{"formula": "double perovskite Ba2ZnMoO6", "case": "(001) plane strained biaxially by -2.25%", "xc": "DFT (r2SCAN)", "mean electron effective mass [electron masses]": 1.53}
{"formula": "La2MnSb4", "sg": "P-4m2", "case": "[100], [001] shear strain component = +1.8%", "xc": "DFT (PBEsol)", "mean distance to the nearest neighbour [Å]": 2.916, "shortest distance from Sb to its first shell of neighbours [Å]": 2.568, "longest distance from Sb to its first shell of neighbours [Å]": 3.382}